Computed values

Task: estimate the DFT-PBEsol result for Li1 Nb2 Rb1 S6 (R32).
Answer: average volume per atom 20.8 Å³/atom

Q: What does WC give for Hf1 S2 Se2 Zr1 (Pm) (+1.6% uniaxial deformation along [010])?
A: The calculated band gap is 0.38 eV.

Q: What does PET-MAD-S 1.6 (machine-learned potential) give for Ba1 Hf1 S3 (P3m1)?
A: The minimum optical phonon frequency ω_min at the Γ point (imaginary modes negative) is 68.40 1/cm.

Q: What does DFT-PBEsol give for Ge1 O6 Si2 (C2) (-1.6% uniaxial deformation along [001])?
A: The cell parameter a is 8.707 angstrom, the b lattice parameter is 4.932 angstrom, the c-axis lattice parameter is 5.434 angstrom, the crystal density is 3.200 g/cm³, the ⟨d_NN⟩ is 1.649 angstrom and the minimum first-shell coordination distance d_min of Si is 1.632 angstrom.

Task: estimate the PET-OMAD-S (machine-learned potential) result for O4 Ti1 W1 (Cmmm) (+1.5% uniaxial deformation along [100]).
Answer: average volume per atom 10.8 Å³/atom

Q: What does DFT (LDA) give for L12 Pt3Fe (Pm-3m) (remark: not the ground state)?
A: The average DOS within approximately ±0.2 eV of the Fermi level is 1.274 states/eV per atom, the mean magnitude of the group velocity on the Fermi surface is 2.988 10⁵ m/s, the DOS spin polarization near E_F is -38.30 % and the largest atomic spin magnetic moment is 3.044 μB.
When it is measured, the ordered moment is 3.3 μB (Cu3Au type, for Fe, atomically ordered, neutron diffraction).

Task: estimate the DFT (LDA) result for Hf1 S3 Se1 Ta1 (P3m1) (-0.75% uniaxial deformation along [1-100]).
Answer: average DOS within approximately ±0.2 eV of the Fermi level 0.369 states/eV per atom

Task: estimate the PBE0@PBE result for Al2 Se1 Te1 (P3m1).
Answer: calculated E_g^dir 2.762 eV